DFT results

| Crystal | Symmetry | System | Theory | Remark | Theoretical lowest direct bandgap [eV] | lab value |
|---|---|---|---|---|---|---|
| Sn2PtSSe5 | P3m1 | - | HSE06 | - | 1.540 | - |
| In3Al2P3As2 | R3m | at a pressure of 6 GPa | PBE0 | - | 2.518 | - |
| Rb2PbCd2Se4 | C2/m | +3% uniaxial strain along [010] | HSE06 | - | 2.699 | - |
| NaCd2InSe3S | Cm | - | WC | - | 0.938 | - |
| Al4P3As | P-4m2 | +2% biaxial strain in the (001) plane | rSCAN | - | 1.657 | - |
| Ti2N2O | I4/mmm | fixed Zr2N2O cell | HSE12s | - | 2.329 | - |
| Al3As2Sb | I-4m2 | - | DD-r2SCANH | - | 2.020 | - |
| LaYMo2N6 | Pm | +2.4% axial strain in the [001] direction | mTASK | - | 1.758 | - |
| LiIrTe2 | P6_3/mmc | - | DSH | - | 1.269 | - |
| Pb2ZnSn2S5 | R-3m | fixed Pb2CdSn2S5 cell | HSE06 | - | 0.554 | - |
| CdGa4Bi4Te | R3m | - | HISS+SOC | doubtful: the gap is so narrow that the bands may be crossed or inverted | 0.126 | - |
| Li3NbO4 | I4/mmm | - | HSE06 | - | 2.714 | - |
| BeAl2Te3Se | P1 | -1.5% axial strain in the [100] direction | HISS | - | 2.696 | - |
| ZnAlGaSe3Te | P1 | - | HSE12 | - | 2.870 | - |
| 4H-SnS2 | - | at a pressure of 2 GPa | PBEsol+D3 | - | 1.429 | SnS2 (CdI2 type (C6), P-3m1) at ambient pressure: smallest direct gap 2.88 eV (direct transition, optical absorption) |
| YScF6 | Fm-3m | fixed YGaF6 cell | HSE06 | - | 9.799 | - |
| Lu2CN2O2 | P-3m1 | - | HSE06 | - | 5.213 | - |
| BaPtO3 | Cmcm | - | HSE06 | - | 2.532 | - |
| TiRuO3 | R-3 | - | r2SCAN+rVV10 | - | 0.742 | - |
| NaLiBe2Sb2 | P-3m1 | - | HSE06 | - | 2.141 | - |
| FrBrCl | C2/m | - | HSE06 | - | 3.362 | - |
| Cd6SSe5 | C2/m | - | r²SCAN | doubtful: the gap is so narrow that the bands may be crossed or inverted | 0.079 | - |
| SrC2-I | - | (100) plane strained biaxially by +1% | r²SCAN | - | 2.803 | - |
| Ga4AlP2As3 | R3m | - | LDA | - | 0.863 | - |